Computed values

According to r²SCAN+rVV10, a 5-atom nickel cluster supported on monolayer PtSe2 in the 1T phase (lowest flat-lying form) (remark: the flat form isn't level) has a minimum Ni–Ni distance within the cluster of 2.31 Å, a shortest bond length to surface Se of 2.19 Å, a sum of the Bader charges of the cluster atoms of 0.90 e, a Σm_Hirshfeld over the cluster atoms (spin only) of 1.7 Bohr magnetons and a binding energy of the cluster to the surface, relative to the free cluster in the same frozen geometry (positive if bound) of 5.58 eV. According to DD-RSH-CAM, niobium on the indium site (Nb_In) in ordered In0.75Al0.25As (#215) (an ordered alloy) (remark: spin-orbit coupling matters here, and is left out; less sure for a partly filled d or f shell; a charge may not be stable) has a (+1/+2) CTL above the VBM of 0.02 eV and a (+1/+2) CTL below the CBM of 1.13 eV. According to r2SCAN, Cd_Si at a Lomer edge dislocation in Si (#227) (Burgers vector 1/2⟨110⟩, line along ⟨110⟩, glide plane (001), core structure: 5/7 ring, one defect per 15.4 Å of line) (remark: the crystal between the cell's cores is strongly sheared) has a distance between Cd and its closest neighboring atom at the core, charge -1 of 2.63 Å, a Löwdin Q(Cd), core site, charge state -1 of 1.21 e, a Hirshfeld magnetic moment of Cd at the dislocation core in charge state -1 of 0.13 Bohr magnetons, a distance r from the core center, most stable site, charge state -1 of 2.9 Å and an excess Voronoi volume, in the undecorated dislocation core, of the lowest-energy site for defect charge -1 of 20.7 %. According to r2SCAN, vanadium (V, which isn't a vacancy) on Al's site in wurtzite AlN (P63mc) (net spin 0 μB at charge +2 and 1 μB at charge +1) has a mass-weighted displacement ΔQ between charge states +2 and +1 of 0.83 amu^½ Å and a maximum ionic displacement between the +2 and +1 charge states of 0.07 Å. At the RPBE on r²SCAN geometries level, interstitial rhodium diffusion in Ti3SiC2 (#194) (remark: not checked against measurements) shows an activation energy for migration within the (001) plane of 0.35 eV, an Em (3D), upper bound of 8.00 eV and a highest saddle-point energy along the Rh diffusion path relative to bulk Rh of 0.45 eV. According to RPBE//rev-vdW-DF2, the reaction Ru(CH2CHCHCH2)(PhEt)* → Ru(PhEt)* + CH2CHCHCH2* on Ru(0001) precovered with 1.3 PhEt per nm² (1.59 nm² cell, PhEt: ethylbenzene) (remark: an adsorbate's ring lies on the surface, and has nearly left its metal; the barrier may be far too high, as the path may not begin at the reactant's lowest pose; DFT didn't follow the whole path; the reactant is unbound in this method, so this means little) has an Ea from the adsorbed reactant of 1.00 eV. At the RPBE//r²SCAN+rVV10 level, the etch step (*CH2)Si(CH3)3 + HF(g) + NH3(g) → *CH3 + NH3(g) + SiF(CH3)3(g) (HF breaking the last Si-C back bond, with NH3 as the proton's relay) on α-cristobalite SiO2(101) at a single-silanol coverage of 4.9 groups/nm² (1.63 nm² cell) (remark: not checked against measurements) shows a coadsorption energy E_coads of both reactant molecules (negative = bound) of -1.03 eV, a net energy change from isolated reactants to isolated products of -1.68 eV, a ΔE_rxn (separated reactants → separated products, best site found) of -1.72 eV, an E(adsorbed products) − E(separated reactants) of -1.82 eV and an energy to remove the two co-adsorbed product molecules to the gas phase of 0.14 eV. At the r2SCAN level, a Ga atom (bonded to 4 O; 2.97 Å from the defect) at an O vacancy holding one H (charge +1; as H on metal; the missing O was bonded to 2 Ga and 1 Zn; nearest metals Ga at 2.1 Å, Zn at 2.3 Å, Ga at 2.4 Å, Ga at 3.0 Å and Zn at 3.2 Å) in a-Ga-Zn-O (cation ratio Ga:Zn = 1:2) (remark: such values missed their lab check; a learned potential made the glass; includes a lasting rearrangement of the glass) shows a nuclear quadrupole coupling constant C_Q of ⁷¹Ga of 7.3 MHz and an EFG asymmetry parameter η of 0.80. At the optB88-vdW//rev-vdW-DF2 level, the reaction Al(C2H5)(hfac)* → Al(hfac)* + C2H5* on Al/Cu-terminated θ-CuAl2(101) (hfac: hexafluoroacetylacetonate) (remark: the same calculation in rev-vdW-DF2 missed its lab check) shows an Ea from the adsorbed reactant of 0.88 eV. According to r2SCAN, an O atom (bonded to 3 Ga at 1.84 to 1.88 Å) in amorphous-phase Ga2O3 (defect-free, quenched sample 7) (remark: such values missed their lab check; a learned potential made the glass) has an electric quadrupole coupling constant C_Q of the O-17 nucleus of 5.71 MHz and an EFG asymmetry parameter η of 0.15. According to HSE06, S on N's site next to interstitial N in wurtzite GaN (P63mc) (in its lowest form at each charge) (remark: the pair may not be bound; not checked against measurements) has a P_min (q = +1, EF at VBM), lowest principal value of the elastic dipole tensor Pij (P > 0 for expansion) of 20.1 eV, an intermediate principal value of the elastic dipole tensor (positive = expansive) for charge state +1, Fermi level at the VBM of 23.8 eV and a most positive principal value of the elastic dipole tensor for charge state +1, Fermi level pinned at the VBM (positive for an expansive defect) of 33.6 eV. According to rev-vdW-DF2, SiH2Cl adsorbed on Si-terminated Mo3Si(110) precovered with 5.9 I per nm² (1.35 nm² cell) has a sum of net atomic Bader charges over the adsorbate of -0.18 e, an adsorption-induced work function shift Δφ of 0.22 eV and a maximum harmonic vibrational wavenumber of the adsorbate of 2179 1/cm. At the HSE06 level, iridium on the silicon site (Ir_Si) in HfSiO4 (#141) (remark: spin-orbit coupling matters here, and is left out; less sure for a partly filled d or f shell; the host's gap may be too narrow) shows a (-2/-1) CTL above the VBM of 5.06 eV, a (-2/-1) CTL below the CBM of 2.18 eV, a (-4/-2) CTL above the VBM of 5.41 eV and a (-4/-2) CTL below the CBM of 1.83 eV. At the r²SCAN+rVV10 level, the reaction Ti-O + HCl → Ti-Cl + H-O of one molecule with one Ti-O bond in vitreous TiO2 (at one 2.08 Å bond picked for a low transition state and for a low product, with the attacked Ti bonded to 5 O, and the leaving O to 2 Ti at an angle of 143° to the bond) (remark: this method missed its lab check on reaction energies; a learned potential made the glass; other bonds change too; the search is unsure in glasses with a metal; the molecule falls apart with no barrier; the attacked bond doesn't fully break) shows a ΔGr (T = 25 °C, pi = 1 bar for every gas) of -0.01 eV, a ΔGr (T = 400 °C, pi = 1 bar for every gas) of 0.57 eV and a ΔGr (T = 900 °C, pi = 1 bar for every gas) of 1.32 eV. According to LDA, polar orthorhombic (Pca21) HfO2 with Y on 6.25% of the cation sites and Ta on 6.25% of the cation sites ((001) film at -2% biaxial strain, one quasi-random Hf28Y2Ta2O64 cell, uniform polarization reversal through the tetragonal structure) (remark: not checked against measurements) has a polarization reversal barrier of 63.7 meV per formula unit, an energy of the switched state relative to the initial state, with the dopant sites unchanged of -3.8 meV per formula unit and a Ps along c (ΔP/2) of 61.4 μC cm⁻². At the HSE06 level, Y on Al's site in MgAl2O4 spinel (Fd-3m) (remark: this charge state isn't settled) shows a d_min(Y–O), q = 0 of 2.17 Å and an off-center distance of the Y dopant, charge state 0 of 0.00 Å. According to rev-vdW-DF2, the band of the symmetric W-F stretch of F bonded to W (one mode per cell) at the reacting site after the step O-H* + WF6 → O-WF5* + HF on hydroxylated m-HfO2(-111) surface (OH coverage: 2.3 nm⁻² terminal, 2.3 nm⁻² bridging) (1.3 nm² cell) (remark: other bonds also changed, which the equation doesn't show; the product may have lower forms) has an average interatomic distance in the bonds that stretch of 1.861 Å. According to HISS, hydrogen interstitial (H_i) in a-In-Ga-Zn-O with In:Ga:Zn = 3:1:2 (168-atom sample no. 3, Fermi level at the conduction band minimum, against ½H2) (remark: a learned potential made the glass; not checked against measurements; includes a lasting rearrangement of the glass) has a ΔEf of OH adjacent to two trapped electrons at its lowest-energy site (q = -1) of 0.20 eV. At the binary-encounter-Bethe (BEB) theory on G0W0 levels//ωB97X-D3(BJ) level, gaseous WOS (name: oxosulfidotungsten) (remark: not checked against measurements; a ground state's spin is unsure; spin-contaminated) shows a peak total electron-impact ionisation cross-section of 11.0 Å² and an electron ionization (EI) cross-section peak energy of 67 eV. According to HISS, N on O's site next to Si on Ga's site in InGaZnO4 (P2/m) (with its cations ordered, on the O site with 2 Ga + 2 Zn neighbours at a mean 2.03 Å, net spin 1 μB at charge +3 and 0 μB at charge +2) (remark: the pair isn't bound at some charges; such values missed their lab check) has a reorganization energy in charge state +3, from the optimized geometry of charge state +2 of 1.79 eV, a mean number of phonons emitted (Huang–Rhys factor) on relaxing in charge state +3 from the charge +2 geometry of 57, a 1D effective phonon energy ħΩ, charge +3, +3/+2 CCD of 29 meV, a reorganization energy in charge state +2, from the optimized geometry of charge state +3 of 1.89 eV, a mean number of phonons emitted (Huang–Rhys factor) on relaxing in charge state +2 from the charge +3 geometry of 51 and a 1D effective phonon energy ħΩ, charge +2, +3/+2 CCD of 34 meV. At the r²SCAN+rVV10//rev-vdW-DF2 level, cleavage of SiH2I2* into SiH2I* + I* on a tetragonal MoSi2(112) slab terminated by Si and pre-covered by 1.8 C6H6 per nm² (1.65 nm² cell) (remark: the same calculation in rev-vdW-DF2 missed its lab check on clean surfaces' barriers; the clean surface's cell may differ in width) shows a TS energy shift, covered minus clean surface, gas-referenced of 0.15 eV. At the optB88-vdW on rev-vdW-DF2 geometries level, an ordered monolayer of the amine C6H7N (R-NH2 → RNH2*, R = phenyl) on unmodified platinum (111) (4.28 molecules per nm², 2 per cell) (remark: not checked against measurements; noisy by about 0.05 eV) shows a bare-surface work function Φ0 of 5.99 eV. At the transition-state theory on r²SCAN+rVV10 level, the reaction AlMe2* → AlMe* + Me* (further dissociation; following AlMe3 → AlMe2* + Me*; the grafted Al is bonded to two Al of the surface) on uncovered Al(111) surface (1.10 nm² cell) (remark: not checked against measurements) shows a log k (base 10, s⁻¹), 100 °C of 7.6, a log k (base 10, s⁻¹), 200 °C of 8.5, a log k (base 10, s⁻¹), 300 °C of 9.0 and a log k (base 10, s⁻¹), 400 °C of 9.4. According to HSE06 ΔSCF on r²SCAN+rVV10 geometries, a C atom (in C2H5; bonded to 2 H and C, and to Si of the surface) of reacted ZnEt2 (split into C2H5Zn (on Ge) and C2H5 (on Si)) on bare Si0.5Ge0.5(100) slab with surface dimers buckled in a p(2 × 2) pattern (coverage 0.82 per nm²) (remark: not checked against measurements; one random arrangement of the alloy; other products may be lower) has a C 1s XPS binding-energy shift relative to C bonded to 2 H, C and Zn in gas-phase DEZn of -0.61 eV.